Computed values

phenol adsorbed on amorphous SiO2 with 4.1 OH per nm² (molecular adsorption, coverage 0.69 nm⁻²) was studied in r2SCAN+rVV10 (remark: one small patch, and a learned potential made the glass; the surface is metastable, as it has a lower form), where its adsorbate charge state from Bader charge analysis (net charge, electron gain negative) equals 0.04 e and its ΔE_vac on adsorption equals 0.12 eV.

Within r2SCAN+rVV10//rev-vdW-DF2, the β-Mo2N(001) surface reaction MoCl4(ad) + H(ad) → MoCl3(ad) + HCl(ad) (Mo/N termination) (remark: the same calculation in rev-vdW-DF2 missed its lab check; may include the slab's own magnetism; only an estimate, as no saddle converged) is found to have a reaction barrier referenced to the separately adsorbed reactants of 2.77 eV.

Lithium at the aluminum position (Li_Al) in AlTiN2 (I4_1/amd) (ordered alloy) was studied in DFT-r2SCAN (remark: not checked against measurements), where its solution energy of Li relative to bulk Li and bulk Al equals -0.50 eV.

Within DFT-r2SCAN, an O atom (neighbours In at 2.15 Å (which has 5 O), In at 2.18 Å (5 O), In at 2.21 Å (6 O), In at 2.22 Å (5 O); 2.6 Å from the defect) at an O vacancy (charge +1; the missing O was bonded to 3 In and 1 Zn; nearest metals In at 2.0 Å, Zn at 2.1 Å, In at 2.3 Å, In at 2.3 Å and In at 3.7 Å) in amorphous In-Ga-Zn-O (In:Ga:Zn = 2:1:1) (remark: not checked against measurements; a learned potential made the glass; it may ionize in a larger cell; this form is never the stable one in HSE06) is found to have a ¹⁷O isotropic hyperfine coupling constant of -79.0 MHz, a ¹⁷O HFC tensor principal value of least magnitude of -73.0 MHz, a principal value of A(¹⁷O) with the second-largest magnitude of -74.0 MHz and a largest-magnitude principal value of the ¹⁷O hyperfine tensor of -91.0 MHz.

Within transition-state theory on HSE06-D3(BJ)//r2SCAN+rVV10, the reaction N-H* + SiH2I2 → N-SiH2I* + HI on a-Si3N4 surface bearing 4.3 NH2 groups and 4.3 NH groups per nm² (1.16 nm² slab cell, gas phase at 10 Pa) (remark: r2SCAN+rVV10 missed its lab check on sticking probabilities; its edge-sharing tetrahedra may be unusually reactive; one patch of a glass that a learned potential made; the slab has a lower form) is found to have a log10 of the reactive uptake coefficient at 250 °C of 0.0.

Within B2GP-PLYP-D3(BJ)//ωB97X-D3(BJ), dissociative electron attachment to gas-phase La(SiH3)Cl2 yielding Cl⁻ and La(SiH3)Cl (remark: not checked against measurements) is found to have a thermodynamic threshold energy at 0 K of 1.71 eV.

The reaction [C4H9O3P]H* + MoO2Cl2 → [C4H9O3P]MoOCl2(OH)* at a full inhibitor layer of butylphosphonic acid (bound by BuPO3H2 + OH* → PC4H10O3* + H2O; 3.3 per nm²), less one molecule per cell, on amorphous HfO2 with 6.7 OH/nm² (1.19 nm² surface unit cell) was studied in r2SCAN+rVV10 (remark: not checked against measurements; one patch of a glass that a learned potential made), where its transition-state energy relative to the separated reactants equals 0.30 eV, its Ea from the adsorbed state equals 1.40 eV and its energy of the adsorbed products relative to the separated reactants equals -0.92 eV.

Within DFT (LDA), calcium-doped HfO2, antipolar orthorhombic phase (Pbca), 3.12% of cation sites doped, 1.56% of oxygen sites vacant as compensation (film constrained in plane to the (111) net of the polar phase, biaxially strained by 0%, own lowest-energy orientation, alloy modeled by one Hf31CaO63 SQS) (remark: not checked against measurements) is found to have a relative energy with respect to the ferroelectric Pca2_1 film of -15.4 meV per formula unit.

wurtzite MgO with 6 Be for Mg in 16 formula units (stress-free P1 structure, lowest-energy arrangement identified) was studied in r2SCAN+rVV10 (remark: not checked against measurements; the wurtzite cell's phonons weren't tested), where its shortest crystallographic axis length equals 3.106 Å, its second-largest lattice parameter equals 3.214 Å, its longest lattice parameter equals 4.405 Å, its formula unit volume Vfu equals 18.77 Å³ and its maximum atomic displacement from ideal positions equals 0.35 Å.

breithauptite (nickel antimonide) (P6_3/mmc) was studied in TASK (remark: not checked against measurements), where its a-axis ρ₀λ figure of merit in the constant-mean-free-path approximation equals 9.90 ×10⁻¹⁶ Ω m², its ρ₀λ product along c (constant mean free path approximation) equals 10.4 ×10⁻¹⁶ Ω m² and its product of bulk resistivity and electron mean free path, averaged over current directions, with constant mean free path equals 10.1 ×10⁻¹⁶ Ω m².

Within DFT-r2SCAN, an interfacial Ge dangling bond (Si₂Ge back-bonds) at SiO2 on unstrained Si0.5Ge0.5(001) (0.5 Å into the Si0.5Ge0.5 from interface 2, total charge 0, reaction: Ge• + H2 → Ge-H + H) (remark: one path at one site in one model; the released atom ends up bonded, not free; more than one step, with one saddle converged; the same calculation in HSE06 missed its lab check) is found to have an ETS − EIS of 1.48 eV.

An ordered monolayer of the aminosilane C8H21NSi (O-H* + R-SiMe2(NMe2) → O-SiMe2R* + HNMe2, R = butyl) on OH-terminated α-Al2O3(0001) with a bridging OH density of 15.3 nm⁻² (2-molecule cell, 2.56 molecules/nm²) was studied in rev-vdW-DF2 (remark: not checked against measurements), where its ΔE_rxn per molecule (vs uncoated surface + gas, negative if favourable) equals -0.63 eV and its monolayer formation energy per unit area from the uncoated surface and the gas (negative if favourable) equals -1.6 eV/nm².